DFT results

orthorhombic Co$_{3}$Ni$_{3}$Cu (Pmma, orthorhombic) was studied in DFT-r2SCAN, where its E$_{form}$ equals 0.04 eV atom⁻¹.

The (101) surface of orthorhombic YFe (Pnma, orthorhombic) (non-spin-polarized) was studied in DFT-PBEsol, where its surface energy γ equals 1.37 J/m2.

triclinic TiNb$_{2}$O$_{4}$ (P1, triclinic) was studied in r²SCAN+U, where its mean atomic volume equals 13.0 Å³/atom.

Within r²SCAN+U, orthorhombic Y$_{2}$Mn$_{2}$O$_{5}$ (Pbam, orthorhombic) is found to have an E$_{form}$ of -2.98 eV atom⁻¹.